Calculated properties

ωB97M(2) with measured sublimation enthalpies and rev-vdW-DF2's formation energy of the solid predicts that the reaction 2 NiCp(NO)(g) + 5/2 [AlH(CH3)2]2(g) → Ni2Al3(s) + 2 AlCp(g) + 2 CO(g) + 3/2 H2(g) + N2(g) + 8 CH4(g) (remark: the same calculation in ωB97M-V missed its lab check) has a change in enthalpy on reaction, ΔH, at 298 K of -6.06 eV.
DFT (r2SCAN) gives Fe on C's site in HfC (space group Fm-3m) (rich limits set by the pure elements or spontaneous vacancies, ignoring other compounds) (remark: not checked against measurements) a Fe impurity formation energy in the Hf-rich limit, referenced to bulk Fe of 4.46 eV and a Fe impurity formation energy in the C-rich limit, referenced to bulk Fe of 5.91 eV.
CCSD(T) with measured sublimation enthalpies predicts that the reaction Ir(hfac)(CO)2(g) + 9/2 H2(g) + 3/2 O2(g) → Ir(s) + CF3CHO(g) + CO2(g) + 3 CO(g) + CH4(g) + H2O(g) + 3 HF(g) (hfac: hexafluoroacetylacetonate) has a change in enthalpy on reaction, ΔH, at 298 K of -7.72 eV.
PBEsol ΔSCF on r²SCAN geometries predicts that a vacancy of O next to a vacancy of Sc in cubic Sc2O3 (space group Ia-3) (charge -3, on the Sc site with 6 O at 2.12 Å, atom: Sc with 5 O at 2.06 to 2.22 Å, 2.1 Å from the defect) (remark: such values missed their lab check, which had only other elements) has a Sc 2p BE shift referenced to the same crystallographic site in the pristine host of -2.12 eV and a Sc 2p core-level binding energy shift relative to the average over Sc sites in the perfect crystal of -2.14 eV.
ωB97X-D3(BJ) gives the product complex of the gas-phase abstraction Ni(tmeda)Cl2 + OH → Ni(CH3N(CH2)CH2CH2N(CH3)CH3)Cl2 + H2O (doublet; tmeda: tetramethylethylenediamine) (remark: spin-contaminated) a scissile C–H bond distance of 3.25 Å, a Mayer bond order of the C–H bond broken in the reaction of 0.00, a distance between the O and H atoms that become bonded in the reaction of 0.97 Å and an O-H Mayer bond order (bond formed by the reaction) of 0.93.
r²SCAN on HSE06 geometries gives Ti on Ga's site in zinc-blende GaP (space group F-43m) (charge 0, spin 1/2, about D2 symmetry) a total gallium spin population of 0.09 electrons, a total phosphorus spin population of 0.03 electrons and a total titanium spin population of 0.89 electrons.
PBEsol (partly with r²SCAN force constants) + T-matrix and Boltzmann transport predicts that a substitutional iodine atom in diamond-cubic germanium (defect charge +1, concentration 1e20 cm⁻³, carrier-phonon scattering not included) (remark: the same calculation in r2SCAN missed its lab check on dopants that give free carriers; rough, as its electronic state depends on the k-points; the host's gap nearly or wholly closes in this functional; the force constants are rough) has a κ_lat at 300 K with boundary scattering (L = 20 nm) of 5.20 W/(m·K), a κ_lat at 300 K with boundary scattering (L = 100 nm) of 8.50 W/(m·K) and a κ_lat at 300 K with boundary scattering (L = 1000 nm) of 12.4 W/(m·K).
HSE06 on r²SCAN geometries gives the 36 In atoms in a-InGaZnO (In:Ga:Zn = 3:2:1) (undefected host, quenched structure no. 4) (remark: such values missed their lab check, which had only other elements; a learned potential made the glass) a mean absolute C_Q(¹¹⁵In) (all sites) of 221 MHz, a magnitude of the ¹¹⁵In quadrupole coupling constant C_Q averaged over the 14 atoms with 5 O nearest neighbors of 208 MHz and a magnitude of the ¹¹⁵In quadrupole coupling constant C_Q averaged over the 20 atoms with 6 O nearest neighbors of 220 MHz.
r²SCAN with HSE06 band edges predicts that Al on Ti's site in cubic SrTiO3 (space group Pm-3m) (remark: the host's gap is unsure; the carriers probably lie mostly on the host's atoms; this method missed its lab check) has a (1-/1+) defect level above the top of the valence band of 0.45 eV and a (1-/1+) defect level below the bottom of the conduction band of 2.88 eV.
HSE06 ΔSCF on r²SCAN+rVV10 geometries gives a C atom (in C8H13Pt; bonded to H and 2 C, and to Si of the surface) of reacted Pt(MeCp)Me3 (split into C8H13Pt (on Ge and Si) and CH3 (on Si)) on pristine Si₀.₅Ge₀.₅(100) with buckled dimers in a p(2×2) arrangement (θ = 0.82 nm⁻²) (remark: not checked against measurements; one random arrangement of the alloy; other products may be lower) a core-level C 1s binding-energy shift (relative to C bonded to H, 2 C and Pt in gaseous Pt(MeCp)Me3, a mean over 2 such atoms) of -0.86 eV.
PBE0-D3(BJ)/SMD//B3LYP-D4 gives the aqueous cleavage of the Al-P bond of Al(OH)2(H2O)-PH2 (a cluster model of AlP) by water (3 further explicit waters, in pure water, hydrolysis) (remark: this method missed its lab check; the change with temperature is unreliable; the metal has fewer neighbors than in many solids, so may react far more easily than its film; the metal may hold too few waters; ωB97M-V's barriers on metals are below measured ones) a base-10 logarithm of the per-bond Eyring rate (s⁻¹) in neat water at 80 °C of 4.9 and a base-10 logarithm of the per-bond Eyring rate (s⁻¹) in neat water at 160 °C of 6.3.
harmonic transition-state theory on optB88-vdW//rev-vdW-DF2 gives the surface step AlF* + H* → Al* + HF* on a RuAl(110) surface terminated by both Al and Ru (remark: the same calculation in rev-vdW-DF2 missed its lab check on barriers) a log10 of the forward reaction rate per site in s⁻¹ at unit coverages and 200 °C of -11.8, a log10 of the forward reaction rate per site in s⁻¹ at unit coverages and 300 °C of -7.4, a log10 of the forward reaction rate per site in s⁻¹ at unit coverages and 400 °C of -4.3 and a log10 of the backward rate constant in site⁻¹ s⁻¹ at 300 °C and unit coverages of 12.4.
DFT (PBEsol) predicts that wurtzite Al0.67Sc0.33N with Ca on 8.33% of the cation sites and Ti on 8.33% of the cation sites (stress-free, one quasi-random Al24Sc16Ti4Ca4N48 cell, single domain) (remark: not checked against measurements; functionals disagree widely) has a piezoelectric modulus e33 of 3.32 C m⁻².
RPBE on rescaled r²SCAN geometries gives helium in an interstitial position in ruthenium dioxide (RuO₂) (space group P4₂/mnm, #136) (helium pressure of 1 bar, provided no compound is formed) (remark: not checked against measurements; run without spin, though r2SCAN would give the crystal moments) a log10 of the equilibrium concentration of dissolved He in atoms per host atom at 100 °C of -38.5, a log10 of the equilibrium concentration of dissolved He in atoms per host atom at 400 °C of -24.2 and a log10 of the equilibrium concentration of dissolved He in atoms per host atom at 800 °C of -17.6.
DFT (PBEsol) gives Ti at the coincidence interface of Ir(111) with Ti(0001) (Γ = 1/1.02 atoms/nm², 16:13 interface supercell, twisted by 13.9°, Ti lattice strained 2.7% and 2.7%) (remark: not checked against measurements; an idealized interface, with no sites tried inside the Ti; the interface's composition is only metastable) a ΔE_seg for the most stable segregation site, bulk Ir substitutional reference (negative = attractive) of 0.16 eV.
DFT (PBEsol) predicts that bromine in an interstitial position in rutile tin dioxide (ground-state configuration along the migration path) (remark: a rival form or path lies close; not checked against measurements) has a minimum eigenvalue of the elastic dipole tensor P(q = +1), electron chemical potential at the VBM (positive for a defect that expands the host) of 14.2 eV, a middle of the three eigenvalues of the elastic dipole P, charge state q = +1, Fermi level pinned at the VBM, P > 0 for expansion of 27.9 eV and a largest elastic dipole eigenvalue at charge +1, Fermi energy at the valence-band maximum (positive if the lattice expands) of 34.5 eV.